* La-Os compound La₃Os (space group Pnma), (001) slab, terminated by Os over La: DFT-r2SCAN surface energy 0.86 J/m2
* BaSnF6 (space group R-3), F vacancy: r²SCAN with HSE06 band edges emission width at 300 K (hole capture at charge 0) 0.88 eV
* Ba₂YAlO₅ (barium yttrium aluminum oxide) (space group P2₁/c), (100) slab, terminated by O over Ba, from the bulk band edges: DFT-HSE06 ionization potential 6.71 eV
* RbKS (space group Pnma), interstitial H: r²SCAN+rVV10 with HSE06 band edges transition level above valence band (+1/0) 1.99 eV, transition level below conduction band (+1/0) 1.42 eV
* Sr₂PO₃N (space group Pnma), erbium on the strontium site (Er_Sr), site 4c at 0.01 0.25 0.2: r²SCAN with HSE06 band edges (remark: further charges may be stable; 4f levels left out) transition level above valence band (+1/0) 4.41 eV, transition level below conduction band (+1/0) 0.84 eV
* Ni2O(PO4) (space group I41/amd), (001) surface, ending in half a plane of Ni over 2 O: DFT-r2SCAN surface energy 1.03 J/m2
* wurtzite GaSb(112̄0) slab (space group P6₃mc), terminated by GaSb over GaSb, from the bulk band edges: DFT-HSE06 ionization potential 4.60 eV [experiment: GaSb (F-43m): ionisation energy 4.91 eV]
* CsTmZnTe3 (space group Cmcm), V on Zn's site: r²SCAN+rVV10 with HSE06 band edges unpaired electrons (charge +1) 2, unpaired electrons (charge 0) 3, unpaired electrons (charge -1) 4
* low quartz (SiO₂), carbon on the silicon site neighboring a silicon vacancy (C_Si–V_Si): PBE0 (remark: C_Si–v_Si(-2) has rearranged away from the named sites; the host may rearrange around C_Si–v_Si(-2); C_Si–v_Si(-2) may not be converged; C_Si–v_Si(-3) may not be converged; C_Si–v_Si can rearrange into a lower defect) transition level above valence band (-2/-3) 5.96 eV
* Ca-Al-Bi compound Ca₅Al₂Bi₆ (space group Pbam), (120) slab, terminated by half a plane of Ca over CaBi: r²SCAN+rVV10 surface energy 0.53 J/m2
* BaCe₂FeS₅ (barium cerium iron sulfide) (space group I4/mcm), (101) slab, terminated by half a plane of S over S, Ce and S: DFT-r2SCAN mean surface energy 0.69 J/m², mean tensile surface stress averaged over directions 0.2 N/m
* Ba3InSe4Br (space group I4/mcm), K on Ba's site, site 8h at 0.15 0.65 0: r²SCAN+rVV10 with HSE06 band edges (remark: further charges may be stable) transition level above valence band (+1/0) 0.51 eV, transition level below conduction band (+1/0) 2.64 eV, transition level above valence band (0/-1) 0.66 eV, transition level below conduction band (0/-1) 2.49 eV
* cubic antiperovskite BiCa₃N, neodymium on the calcium site (Nd_Ca), in the growth that favours it most: r²SCAN with HSE06 band edges formation energy with Fermi level in mid gap -0.19 eV
* gudmundite (FeSbS), phosphorus on the sulfur site (P_S): r²SCAN with HSE06 band edges unpaired electrons (charge 0) 1, unpaired electrons (charge -1) 0.00
* wurtzite GaP, neutral gallium vacancy (V_Ga), Ga-rich: DFT-r2SCAN unrelaxed formation energy 4.77 eV, change of net moment 1.1 μB
* La2Pd3AuSn4 (space group P-4m2), (001) surface, ending in Pd over 2 Sn: DFT-r2SCAN work function 4.51 eV